Computed values

Fe2Co3Al (space group #12) was studied in DFT (r2SCAN), where its electronic density of states near the Fermi level (within about 0.2 eV) equals 0.497 states/eV per atom, its spin polarization near the Fermi level equals -43.89 % and its largest local magnetic moment (spin contribution) equals 2.783 μB.